{"formula": "lithium iron oxide Li₂FeO₂", "sg": "Immm", "xc": "r²SCAN+U", "bulk modulus B [GPa]": 95}
{"formula": "manganese iron silicide Mn₃Fe₂Si₃", "sg": "P6₃/mcm", "xc": "DFT (r2SCAN)", "bulk modulus B [GPa]": 161}